First-principles data

Calculations on SrYAuS3 (space group C2/m) with PBEsol yield a formation energy of -1.58 eV per atom.
Calculations on B7N2P5 (space group I-4m2) with r2SCAN yield a formation energy of -0.35 eV per atom.
With SevenNet-0 (machine-learned potential), we obtain for TaIrCo6 (space group P4/mmm) a formation energy of -0.10 eV per atom.
With HSE06, we obtain for Zr4FeNiAs2 (space group Pm) a formation energy of -0.72 eV per atom.
Calculations on TiMnO3-II with PBEsol (remark: not the ground state) yield a formation energy of -2.43 eV per atom. Measurements on TiMnO3 (R-3) find a formation enthalpy of -1355.6 kJ/mol, or -2.81 eV/atom (298 K).
With PET-MAD-S 1.6+D3(BJ) (machine-learned potential), we obtain for TiSn3SSe7 (space group P3m1) a formation energy of -0.65 eV per atom.
With HSE06, we obtain for Sc8ZrN6 (space group R-3) a formation energy of -1.68 eV per atom.
With TM, we obtain for MoZrSnSe6 (space group P312) (remark: doubtful: it includes the strain energy of another functional's geometry) a formation energy of -0.66 eV per atom.
Calculations on WRh7 (space group Fm-3m) with mBEEF yield a formation energy of -0.13 eV per atom.
With MACE-MPA-0 (machine-learned potential), we obtain for Ru2IrO6 (space group P-3m1) a formation energy of -0.76 eV per atom.
With r2SCAN, we obtain for ZrNiSi3 (space group Cmmm) a formation energy of -0.63 eV per atom.
With PET-OMat-S (machine-learned potential), we obtain for Hf5CoZn4 (space group P4/mmm) a formation energy of -0.23 eV per atom.
With r2SCAN, we obtain for VSi4C5 (space group R3m) a formation energy of -0.22 eV per atom.
Calculations on Mn6NiBi2 (space group P-62m) with HSE06 yield a formation energy of -0.06 eV per atom.
With HSE06, we obtain for FeCuSi (space group Cmcm) (remark: doubtful: it includes the strain energy of another functional's geometry) a formation energy of 0.04 eV per atom.
With RPA@r²SCAN, we obtain for PdCoNi2Ge2 (space group P-6m2) a formation energy of -0.14 eV per atom.
Calculations on CsK5Sb2 (space group P3m1) with PET-OMAD-S (machine-learned potential) yield a formation energy of -0.40 eV per atom.
With MS-PBEl, we obtain for CaYCu4 (space group F-43m) a formation energy of -0.10 eV per atom.
Calculations on CaCd2O3 (space group Cmmm) with PBEsol yield a formation energy of -1.43 eV per atom.
With rVV10, we obtain for C18H8N4O2 (space group C2/m) a formation energy of -0.11 eV per atom.
Calculations on Pd2InTe (space group P-6m2) with MACE-MPA-0 (machine-learned potential) yield a formation energy of -0.42 eV per atom.
With MACE-MPA-0 (machine-learned potential), we obtain for In3AsSb2 (space group P-3m1) (ordering with P-3m1 symmetry, 17% of pairs unlike) a formation energy of -0.01 eV per atom.
With r2SCAN, we obtain for TaW8 (space group I4/mmm) a formation energy of -0.05 eV per atom.
With r²SCAN-L, we obtain for La2Ni4GaSi3 (space group P-4m2) (remark: doubtful: it includes the strain energy of another functional's geometry) a formation energy of -0.71 eV per atom.
With LDA, we obtain for rock-salt HgSe (space group Fm-3m) a formation energy of -0.14 eV per atom. Measurements on HgSe (F-43m) find a formation enthalpy of -10.4 kcal/mol, or -0.225 eV/atom (298 K).
With PBEsol, we obtain for MgZn3Hg2S2Se4 (space group Cm) a formation energy of -0.62 eV per atom.
With r²SCAN+rVV10, we obtain for Ag2PdHg2Cl8 (space group C2/m) a formation energy of -0.73 eV per atom.
With PBEsol, we obtain for InSnCu2 (space group P-3m1) (ordering with P-3m1 symmetry, 75% of pairs unlike) a formation energy of -0.02 eV per atom.
Calculations on Hg2Cd5S7 (space group I-4m2) with HSE06 yield a formation energy of -0.63 eV per atom.
With PBEsol, we obtain for Cd7STe6 (space group R3m) a formation energy of -0.39 eV per atom.
Calculations on Li2O (space group P42/mnm) with MACE-MPA-0 (machine-learned potential) yield a formation energy of -1.86 eV per atom. Experiment gives Li2O (cubic, Fm-3m) a formation enthalpy of -597.9 kJ/mol (298.15 K).
Calculations on SrAu2P2 (space group I4/mmm) with RPA@r²SCAN yield a formation energy of -0.41 eV per atom.